Calculated properties

With r²SCAN+D3(BJ)+SOC, we obtain for HfV2SSe5 (space group P3m1) a magnetic moment per atom of 0.24 μB/atom.